formula & space group & case & theory & surface formation energy [J m⁻²] \\
\hline
ZrAg$_4$(110) surface & I4/m & 18.5 Å thick film & MEAM (force field) & 1.12 \\